Simulation summary

DFT (r2SCAN) gives the Zr-Pt-Ga compound Zr$_3$Pt$_{12}$Ga (space group P4/mmm, No. 123) an interband ε2 (3 eV) of 25 and an interband ε2 (5 eV) of 9.4.

DFT (r2SCAN) gives the Mg-Pd-Zn compound Mg$_3$Pd$_2$Zn$_4$ (space group C2/m, No. 12) an interband ε2 (3 eV) of 10 and an interband ε2 (5 eV) of 3.8.

DFT (r2SCAN) predicts that ScHfFe4 (space group F-43m) has an interband ε2 (3 eV) of 14 and an interband ε2 (5 eV) of 8.1.

DFT (r2SCAN) gives the Cu-Au compound Cu$_5$Au$_4$ (space group I4/mmm, No. 139) an interband ε2 (3 eV) of 7.6 and an interband ε2 (5 eV) of 4.8.